We ran RPBE ΔSCF on r2SCAN+rVV10 geometries on a surface Ru atom (bonded to 9 Ru, and to Cl of the adsorbate; 1.2 Å below the adsorbate-free surface's top heavy atom; one of 4 alike) beside reacted BCl3 (split into BCl2 (on O and Ru) and Cl (on Ru)) on Ru(0001), with a quarter layer of O in hcp hollows (2×2) (coverage 0.99 per nm²) (remark: its lab check passed, but had no case like this; other products may be lower) and found that its core-level Ru 3d5/2 binding energy (from the Fermi level, calibrated to one measured line) is 279.70 eV and its core-level Ru 3d5/2 binding-energy shift (relative to the substrate's own line) is -0.29 eV.